formula  symmetry  system  method  remark  defect formation enthalpy ΔH_f [eV]
YLuTa2O8  C2  neutral V_O (site 4 of 4), 24-atom supercell, referenced to the pure elements  r²SCAN  -  6.74
CaIr2Sn2  P4/nmm  neutral Ir_Sn (4-fold site), 30-atom supercell, referenced to the pure elements  PET-OMat-S (machine-learned potential)  -  1.06
HfPd2Au  P4/mmm  neutral Hf-on-Au antisite, 32-atom cell, from the pure elements  r²SCAN+SOC  doubtful: it includes the strain energy of another functional's geometry  0.63
GeSe2  I-42d  neutral Se vacancy, 30-atom cell, Ge-rich  r²SCAN  -  1.03
Mg6NiO8  Fm-3m  neutral Ni_Mg, 30-atom supercell, referenced to the pure elements  r²SCAN  -  3.62
RbLi2YCl6  R-3  neutral V_Y, 40-atom supercell, referenced to the pure elements  MACE-MPA-0 (machine-learned potential)  -  12.06
Hf6TiC7  R-3m  neutral Hf vacancy (site 3 of 3), 42-atom cell, from the pure elements  PET-OMat-S (machine-learned potential)  -  9.16
Nb12Pd3In  Pmmm  neutral Pd vacancy (site 2 of 2), 32-atom cell, from the pure elements  HSE06  doubtful: it includes the strain energy of another functional's geometry  4.23
Sr3Mg2Au4Ga2  P-3m1  neutral Ga_Mg, 33-atom supercell, referenced to the pure elements  r²SCAN  -  0.20
Nb8Ge  Fmmm  neutral Ge_Nb (next to 2 Ge and 12 Nb), 36-atom host supercell, Ge-rich regime  SevenNet-0 (machine-learned potential)  -  -0.97
Pb5SnSe3Te3  Cm  neutral Sn_Te (site 1 of 3), 36-atom supercell, referenced to the pure elements  optB88-vdW  doubtful: it includes the strain energy of another functional's geometry  1.96
In4Ga4As3Sb5  Pmm2  neutral V_As (site 2 of 3), 32-atom supercell, referenced to the pure elements  r²SCAN  -  2.90
Ga5AlNP5  Pm  neutral N_P (site 2 of 5), 24-atom supercell, referenced to the pure elements  SevenNet-l3i5 (machine-learned potential)  -  0.64
NaLiSn2Br6  R3  neutral Na_Sn (site 1 of 2), 30-atom supercell, referenced to the pure elements  LDA  doubtful: it includes the strain energy of another functional's geometry  -0.87
Mg3Ga2O6  R3m  neutral V_Mg (site 1 of 3), 33-atom supercell, referenced to the pure elements  PBEsol  -  8.95
MgMn2Cl6  C2/m  neutral V_Mg, 36-atom supercell, referenced to the pure elements  SevenNet-l3i5 (machine-learned potential)  not the ground state; doubtful: it includes the strain energy of another functional's geometry  4.40
SnGe6STe6  Cm  neutral V_Ge (site 6 of 6), 42-atom supercell, referenced to the pure elements  HSE06  doubtful: it includes the strain energy of another functional's geometry  0.19
Y5Pd2Ag  Fmmm  neutral V_Y (3-fold site), 32-atom supercell, referenced to the pure elements  r²SCAN  -  1.87
Au7AgGa2Sb2  I4/mmm  neutral C_i, 24-atom supercell, referenced to the pure elements  PET-OMAD-S (machine-learned potential)  -  3.27
ScNi2Zn  P4/mmm  neutral V_Ni, 32-atom supercell, referenced to the pure elements  OFR2  doubtful: it includes the strain energy of another functional's geometry  1.10
ScHfZr6  Amm2  neutral Sc_i, 32-atom supercell, referenced to the pure elements  SCAN+rVV10  doubtful: it includes the strain energy of another functional's geometry  2.76
Cd2GeSe4  I-42m  neutral V_Se, 35-atom supercell, referenced to the pure elements  r²SCAN+SOC  doubtful: it includes the strain energy of another functional's geometry  2.01
PdGa4Al  I4/mcm  neutral Ga_Pd, 24-atom supercell, referenced to the pure elements  PBEsol  doubtful  2.52
HfCo2Al  Fm-3m  neutral Co_Al, 32-atom supercell, referenced to the pure elements  PBEsol  -  2.27